First-principles data

Compound; Functional; one-third of the trace of the high-frequency dielectric tensor; Isotropically averaged refractive index n(λ → ∞); Extraordinary minus ordinary refractive index
h-YInO3; DFT (r2SCAN); 4.053; 2.013; 0.028